HSE06 on r²SCAN+rVV10 geometries predicts that a substrate-free HfO2 film 3 cation layers thick, cut parallel to the (210) plane of the antipolar Pbca crystal (bare slab, Miller indices for a 10.0 × 5.2 × 5.0 Å cell) (remark: not checked against measurements; it may have no barrier to the lower form; only metastable) has a magnitude of the vacuum potential step across the slab of 0.28 eV. LDA on r²SCAN+rVV10 geometries gives a free-standing (001) film of 6 cation layers cut from antipolar orthorhombic (Pbca) Hf0.5Zr0.5O2 (indexed on a 10.0 × 5.2 × 5.1 Å cell, Hf and Zr in alternate planes, with 2 HF taken up on each face per 53 Å² cell) (remark: not checked against measurements; sensitive to the arrangement of H) a magnitude of the vacuum potential step across the slab of 0.00 eV.